monoclinic hafnium(IV) oxide, defect pair of an O vacancy and Lu replacing Hf (V_O–Lu_Hf), on the O site with 3 Hf neighbours at a mean 2.08 Å, net spin 0 μB at charge +1 and 1 μB at charge 0, in a metastable form at charge 0 / r2SCAN (remark: the host also self-traps holes; such values missed their lab check) / emission linewidth at 0 K for hole capture by the 0 charge state: 0.50 eV
4H-carborundum in P63mc, no. 186, defect pair of an interstitial H atom and As replacing Si (H_i–As_Si), on the quasi-cubic site of Si, net spin 1 μB at charge +1 and 0 μB at charge 0, in a metastable form at charge 0 / HSE06 (remark: one charge is never the lowest (negative U); such values missed their lab check) / emission FWHM at 0 K for electron capture in charge state +1: 0.44 eV / emission linewidth at 0 K for hole capture by the 0 charge state: 0.43 eV